Compound, Case, Method, Remark, "Core-level C 1s binding-energy shift (relative to C bonded to 3 H and Si in gaseous SiMe3(OEt), 1.86 Å from its heavy neighbour) [eV]"
"dehydrated amorphous SiO2 with strained, exposed Si sites and 1.4 free OH/nm²", "C atom (bonded to 3 H and Si; C-Si 1.84 Å) of intact adsorbed SiMe3(OEt), 0.69 nm⁻² coverage", PBEsol ΔSCF on r2SCAN+rVV10 geometries, "not checked against measurements; one small patch, and a learned potential made the glass; the surface is metastable, as it has a lower form", 0.15